Crystal & Case & Method & Remark & Strain energy referenced to the fully relaxed, stress-free cell [meV per formula unit] & Mean in-plane stress (positive for tension) [GPa] \\
\hline
SrTiO3 perovskite & (110) film, -1% epitaxial strain, Cm phase & DFT (PBEsol) & not checked against measurements; its symmetry isn't settled & 9.4 & -2.9 \\
perovskite LaScO3 & (110) film at +2% biaxial strain, space group Pnma & r²SCAN+rVV10 & not checked against measurements & 28.7 & 4.0 \\